DFT results

Formula & Symmetry & Method & Result & measured \\
\hline
Y₂CdSe₄ & P2/m & HSEsol & calculated band gap 1.96 eV & - \\
Na2PtPb & P63/mmc & PBEsol & volume per atom 22.9 A^3/atom & - \\
RbKBr2F4 & P4/mmm & r²SCAN & formation energy from the elements -1.82 eV atom⁻¹ & - \\
Zr3N4 & P21/m & PBE & calculated minimum vertical gap between the valence and conduction bands 2.25 eV & Zr3N4 (cubic (c-Zr3N4), I-43d): band gap 1.6 eV \\